{"formula": "decomposition of SiI2CH3* into SiICH3* and I* over the Mo/Si-terminated (110) facet of MoSi2 in its tetragonal phase", "xc": "RPBE//rev-vdW-DF2", "remark": "further bonds break past the saddle", "activation barrier from the adsorbed reactant [eV]": 0.12}
{"formula": "ZB GaAs", "case": "F on the As site, total magnetic moment 1 μB for q = +1 and 0 μB for q = 0", "xc": "HSE06 + one-dimensional multiphonon theory", "remark": "one charge is never the lowest (negative U); it has rearranged away from the named sites; one vibration describes it poorly; other routes probably dominate; such values missed their lab check badly, and real capture can be far faster", "direct multiphonon capture cross-section at 300 K (electron capture at charge +1) [cm²]": 9e-15, "direct multiphonon capture cross-section at 150 K (electron capture at charge +1) [cm²]": 3.6e-15, "direct multiphonon capture cross-section at 450 K (electron capture at charge +1) [cm²]": 1.1e-14, "direct multiphonon capture coefficient at 300 K (electron capture at charge +1) [cm³/s]": 4.3e-07, "activation energy of the capture cross-section near 300 K (electron capture at charge +1) [eV]": 0.02}
{"formula": "bare (0001) surface of α-Al2O3", "case": "N atom (bonded to 2 C and Ta; one of 3 alike) of intact adsorbed Ta(NMe2)5, adsorbed at a surface density of 0.73 × 10¹⁴ per cm²", "xc": "HSE06 ΔSCF on r2SCAN+rVV10 geometries", "remark": "its lab check passed, but had no case like this; partly dissociated, with a bond stretched by over 18%; at best metastable, as a reacted form is lower", "core-level N 1s binding energy (from the vacuum level of the adsorbate-free surface, calibrated to one measured line) [eV]": 403.75}
{"formula": "non-crystalline In-Zn oxide of metal composition In:Zn = 5:1", "case": "O atom (bonded to 3 In; 3.15 Å from the defect) at an O vacancy (charge +2; the missing O was bonded to 3 In; nearest metals In at 2.3 Å, In at 2.5 Å, In at 3.2 Å, In at 3.6 Å and In at 3.7 Å)", "xc": "LAK on r2SCAN geometries", "remark": "such values missed their lab check; a learned potential made the glass; includes a lasting rearrangement of the glass", "quadrupole coupling C_Q of ¹⁷O [MHz]": 4.72}
{"formula": "BaTiO3 in the perovskite structure with 1 Ca and 1 Hf substituting for Ba and Ti, respectively, per 8 f.u.", "case": "1 SQS cell, unstressed, sp. gr. R3m, a_pc ≤ b_pc ≤ c_pc, monodomain, 0 K, const. strain", "xc": "r2SCAN+rVV10 with PBEsol's Born charges and ε∞", "remark": "this method missed its lab check; the cell is polar, so this may be a frozen ferroelectric's response", "mean static permittivity": 49.9, "static permittivity along a": 49.9, "static permittivity along b": 49.9, "static permittivity along c": 49.9}
{"formula": "α-cristobalite SiO2(101) with 4.9 Cl per nm²", "case": "etch step (*O)3SiCl + H2O(g) → (*O)2SiCl(OH) + *OH (H2O breaking the Si-O back bond), 1.63 nm² cell", "xc": "r2SCAN+rVV10", "remark": "this method missed its lab check on barriers", "activation barrier (from the adsorbed state) [eV]": 1.34, "transition-state energy (relative to the separated reactants) [eV]": 1.05, "reverse barrier [eV]": 1.19, "overall barrier (largest rise from any state to a later one) [eV]": 1.34}
{"formula": "RuAl", "sg": "Pm-3m, cubic", "case": "defect pair of interstitial oxygen and off-center fluorine substituting for ruthenium, CsCl type structure, 108-site supercell, 5.41 Å apart, sharing no host neighbours, F beside 2 Al, O beside 2 Al and 1 Ru", "xc": "PBEsol on rescaled r2SCAN geometries", "remark": "not checked against measurements; may include binding to the vacancy beside F", "binding energy (positive if they attract) [eV]": 0.005}
{"formula": "O migration along the Σ5 (210)[001] symmetric tilt grain boundary in fcc Cu", "xc": "RPBE", "remark": "the same calculation in r2SCAN missed its lab check", "migration barrier of the interstitial O (along [001]) [eV]": 0.29, "migration barrier of the interstitial O (along [1-20]) [eV]": 0.61}